Within r²SCAN, tetragonal ThPd$_{2}$Si$_{2}$ (I4/mmm) (biaxially strained by +0.8% in the (001) plane) is found to have a cell parameter a of 4.253 Å, a lattice parameter c of 9.936 Å, a mass density of 9.261 g/cm3, an average nearest-neighbor distance of 2.591 Å, a minimum first-shell distance around Si of 2.369 Å and a first-shell Si bond distance (max.) of 2.492 Å.